Simulation summary

scandium titanium nitride Sc3Ti2N4 in C2/m by r²SCAN -> volume 11.9 Å³/atom
tin telluride Sn3Te in P4/mmm by r2SCAN+rVV10 -> volume 29.5 Å³/atom
CdGa4SSb4 in R3m by HSE06+D3 -> volume 27.1 Å³/atom
MgNi5B2 in Immm by r²SCAN -> volume 10.4 Å³/atom